When Li3YS3 in R-3 is calculated with HSE06 with independent particles, the Abbe number from the HSE06 band structure is 19.0, the independent-particle optical dielectric constant from the HSE06 band structure is 4.38 and the HSE06 absorption coefficient at 193 nm is 64.24 per μm. We ran HSE06 with independent particles on MnSnB2O6 in R-3, rhombohedral and found that its Abbe number from the HSE06 band structure is 53.6, its independent-particle optical dielectric constant from the HSE06 band structure is 3.13 and its HSE06 absorption coefficient at 193 nm is 5.58 per μm. We ran HSE06 with independent particles on Bi3SbO7 in P-1, triclinic and found that its Abbe number from the HSE06 band structure is 22.1, its independent-particle optical dielectric constant from the HSE06 band structure is 4.82 and its HSE06 absorption coefficient at 248 nm is 25.27 per μm. We ran HSE06 with independent particles on Na2MnTeO6 in R3 and found that its Abbe number from the HSE06 band structure is 19.6, its independent-particle optical dielectric constant from the HSE06 band structure is 3.70 and its HSE06 absorption coefficient at 193 nm is 52.85 per μm. We ran HSE06 with independent particles on strontium zinc oxide in Pnma, orthorhombic and found that its Abbe number from the HSE06 band structure is 32.9, its independent-particle optical dielectric constant from the HSE06 band structure is 3.45 and its HSE06 absorption coefficient at 193 nm is 18.46 per μm. When InCrB2O6 in R-3, rhombohedral is calculated with HSE06 with independent particles, the Abbe number from the HSE06 band structure is 45.1, the independent-particle optical dielectric constant from the HSE06 band structure is 3.43 and the HSE06 absorption coefficient at 193 nm is 17.71 per μm. We ran HSE06 with independent particles on Cs2KMoF6 in Fm-3m and found that its Abbe number from the HSE06 band structure is 81.0, its independent-particle optical dielectric constant from the HSE06 band structure is 2.31 and its HSE06 absorption coefficient at 193 nm is 0.405 per μm.